According to DD-PBE0 on HSE06 geometries, substitutional phosphorus on the carbon site neighboring substitutional fluorine on the carbon site in 4H-silicon carbide (4H polytype, charge +1, spin 1/2, on the quasi-cubic site of C and the quasi-cubic site of C, about C1 symmetry, nucleus: C with 4 Si at 1.88 to 1.89 Å, 4.95 Å from the atom with the most spin) has a ¹³C Fermi contact term a of 27.5 MHz, a b(¹³C) (where A∥ = a + 2b) of 4.00 MHz and a net unpaired spin inside the atomic Voronoi polyhedron of 0.036 electrons.